Crystal & Space group & System & Theory & Remark & Result & expt. \\
\hline
Mg2FeTaO6 (magnesium iron tantalum oxide) & R3, no. 146 & neutral v_{Ta} defect, 40-atom supercell & HSE06 hybrid DFT & not the ground state & calculated largest energy gap near the Fermi level 1.871 eV; calculated electronic gap between occupied and empty levels 0.000 eV; total spin magnetic moment of the cell 15 Bohr magnetons; maximum site-projected spin moment 4.219 Bohr magnetons & - \\
Sc2HfZn6 & P6/mmm & (10-10) surface, 19.3 Å film & MS-PBEl & - & workfunction 4.06 eV & - \\
SrNiGe2 (strontium nickel germanide) & Cmmm, no. 65 & (100) surface, 10.3-Å-thick slab & r2SCAN meta-GGA & - & workfunction 3.57 eV & - \\
NbNiSi (niobium nickel silicide) & P4/nmm, no. 129 & (100) surface, 8.8-Å-thick slab & MS-B86bl & doubtful: it includes the strain energy of another functional's geometry & surface formation energy 2.83 J/m² & - \\
intermetallic ZrNb3V8 & P3m1, no. 156 & neutral Nb_{V} defect (site 1 of 4), 36-atom cell, chemical potentials of the pure elements & PET-OMat-S (machine-learned potential) & - & formation enthalpy 0.29 eV & - \\
InZrSeS & R3m, no. 160 & - & r2SCAN+SOC & - & cell volume per atom 24.6 Å³/atom & - \\
Ga2TeSe4 & I4/m & - & PET-OMAD-S (machine-learned potential) & - & bulk modulus B0 24 GPa & - \\
BaCuAs (barium copper arsenide) & I4_1md, no. 109 & P_{As} defect, sublattice concentration 1/10 & r2SCAN meta-GGA & - & ΔE_sub 0.09 eV & - \\
Hg3Cd4S6Se & P1, no. 1 & Te_{S} defect (site 6 of 6), sublattice concentration 1/12 & r2SCAN+D3(BJ)-ATM & doubtful: it includes the strain energy of another functional's geometry & ΔE_sub 0.59 eV & - \\
Ti4Al & C2/c & - & r2SCAN meta-GGA & doubtful: the average over energy may be far from the value at the Fermi level itself, and can even change the other way & electronic density of states near the Fermi level (within about 0.4 eV) 1.210 states/eV per atom & - \\
ordered AgTe0.5SSe0.5 & Cmc2_1, no. 36 & (010) surface, 8.4-Å-thick slab & HSE06 hybrid DFT & - & electron affinity (EA) 3.76 eV & - \\
Zn2RhIr2Y3Mg & Amm2, no. 38 & - & PET-MAD-S 1.6 (machine-learned potential) & - & G_Hill 37.06 GPa; Hill Young's modulus EH 99.00 GPa; νH 0.336; longitudinal wave velocity of the polycrystalline aggregate 4.154 km s⁻¹; vt (polycrystal) 2.066 km s⁻¹; Debye temperature ΘD from the average sound velocity 257.3 K & - \\
ZnTe (zinc telluride) & Pmmn, no. 59 & (010) surface, 19.8-Å-thick slab & HSEsol & - & calculated smallest valence-to-conduction band gap at the same k-point 2.159 eV & bulk ZnTe (F-43m): band gap = 2.26 eV (298 K) \\
InAg6Ga & P4/mmm & - & rVV10 & - & cell volume per atom 18.7 Å³/atom & - \\
monoclinic Bi2Rh & - & (001) surface, 6.2-Å-thick slab & mBEEF & - & electronic density of states near the Fermi level (within about 0.2 eV) 0.406 states/eV per atom & - \\
Ba2HfOS3 & Immm & (010) surface, 7.5 Å film & r2SCAN meta-GGA & - & E_vac − E_VBM 3.98 eV & - \\
NiPO4 & I4_1md, no. 109 & - & DFT-LDA & - & maximum site-projected spin moment 0.804 Bohr magnetons & - \\
ordered HfSe1.5Te0.5 & Cm, no. 8 & neutral Cu_{i} defect, 36-atom cell, chemical potentials of the pure elements & PET-OMAD-S+D3(BJ) (machine-learned potential) & - & formation enthalpy 0.37 eV & - \\
Ti6MoCo5 & Cmmm & - & MACE-MPA-0 (machine-learned potential) & - & G_Hill 58.01 GPa; Hill Young's modulus EH 156.8 GPa; νH 0.351; longitudinal wave velocity of the polycrystalline aggregate 6.060 km s⁻¹; vt (polycrystal) 2.903 km s⁻¹; Debye temperature ΘD from the average sound velocity 406.9 K & - \\
Fe3Co5 & P3m1 & (11-20) surface, 3.7 Å film & r2SCAN meta-GGA & - & surface formation energy 2.26 J/m² & - \\
InAlSe3 (indium aluminum selenide) & R3m, no. 160 & - & r2SCAN+D3(BJ) & - & E_f -0.82 eV/atom & - \\
intermetallic LaAg3Al & I4mm, no. 107 & (100) surface, 8.6-Å-thick slab & r2SCAN+SOC & doubtful: it includes the strain energy of another functional's geometry & surface formation energy 0.97 J/m² & - \\
SnTiO3 (tin titanium oxide) & P-1, no. 2 & Pb_{Sn} defect, sublattice concentration 1/6 & r2SCAN+rVV10 & - & ΔE_sub -0.12 eV & - \\
intermetallic Nb4Co3 & P6/mmm, no. 191 & - & DFT-LDA & - & cell volume per atom 13.8 Å³/atom & - \\
ScZn3GaO6 (scandium zinc gallium oxide) & R3m, no. 160 & neutral v_{Zn} defect (site 3 of 3), 33-atom supercell & r2SCAN meta-GGA & - & calculated largest energy gap near the Fermi level 2.179 eV; calculated electronic gap between occupied and empty levels 0.000 eV & - \\
Na5GaGe2 (sodium gallium germanide) & P2_1/m, no. 11 & (100) surface, 11.1-Å-thick slab & r2SCAN+SOC & - & E_vac − E_VBM 2.49 eV & - \\
intermetallic Sr2AuIn3 & Cm, no. 8 & neutral v_{In} defect (site 2 of 3), 24-atom supercell & r2SCAN meta-GGA & - & average nearest-neighbor outward relaxation at the defect site 0.046 Å; maximum host-atom displacement 0.231 Å & - \\
MnZnAsO & P4/nmm, no. 129 & neutral v_{As} defect, 32-atom supercell & PBEsol+DMFT & - & maximum dynamically screened moment of a d shell in the paramagnetic state 4.663 Bohr magnetons; maximum short-time (τ = 0) d-shell moment 4.697 Bohr magnetons & - \\
Sc2SbS & R3m & (11-20) surface, 9.3 Å film & DFT-LDA & - & electronic density of states near the Fermi level (within about 0.2 eV) 0.410 states/eV per atom & - \\
K6O2Se & P-31m, no. 162 & (11-20) surface, 10.3-Å-thick slab & HSE06 hybrid DFT & - & E_vac − E_VBM 2.62 eV & - \\
RbKPtTe2 (rubidium potassium platinum telluride) & Imm2, no. 44 & - & HISS & - & bulk modulus B0 25 GPa & - \\
chalcopyrite MgGeP2 & - & Pd_{Ge} defect, sublattice concentration 1/10 & HSE06 hybrid DFT & - & calculated largest energy gap near the Fermi level 0.722 eV; calculated electronic gap between occupied and empty levels 0.000 eV & undoped MgGeP2 (sphalerite, F-43m): band gap = 2.0 eV \\